DFT results

When TiW7 (space group P4/mmm) is calculated with r2SCAN, the magnetic moment is 0.00 μB/atom.
When LiAg2Al (space group Fm-3m) is calculated with r2SCAN+rVV10, the magnetic moment is 0.00 μB/atom.
We ran r2SCAN on CeNiPb (space group F-43m) and found that its magnetic moment is 0.00 μB/atom.
We ran r2SCANh on Sr8Ta15AsO48 (space group P1) and found that its magnetic moment is 0.00 μB/atom.
When Zr3PSe3 (space group P21/m) is calculated with r2SCAN, the magnetic moment is 0.00 μB/atom.
We ran r2SCAN+rVV10 on Te3Se (space group C2/m) and found that its magnetic moment is 0.00 μB/atom.
When Th2CI3 (space group Pbcn) is calculated with r2SCAN+D4 (remark: the magnetic order is undecided), the magnetic moment is 0.17 μB/atom.
We ran r2SCAN+U on Cu16In7VO32 (space group C2) and found that its magnetic moment is 0.00 μB/atom.
We ran r2SCAN on LaNiAu2 (space group Cmcm) and found that its magnetic moment is 0.00 μB/atom.
When HfZr3 (space group P-6m2) is calculated with r2SCAN, the magnetic moment is 0.00 μB/atom.
We ran r2SCAN on Zr5Si2Te2 (space group Cmce) and found that its magnetic moment is 0.00 μB/atom.
We ran r2SCAN on Li2GeO3 (space group Cmc21) and found that its magnetic moment is 0.00 μB/atom.
When MnGaAl2 (space group P42/mnm) is calculated with r2SCAN, the magnetic moment is 0.00 μB/atom.
When AuIn24As7Se48 (space group P1) is calculated with r2SCAN+rVV10, the magnetic moment is 0.00 μB/atom.
When MnNi3Ga (space group C2/m) is calculated with r2SCAN, the magnetic moment is 0.98 μB/atom.
We ran optB86b-vdW on Ge5Te6 (space group R-3m) and found that its magnetic moment is 0.00 μB/atom.